Computed values

IrAl3 (P63/mmc), (10-10) surface, ending in half a plane of Al over IrAl2 by r2SCAN → direction-averaged surface stress (tensile positive) 2.6 N/m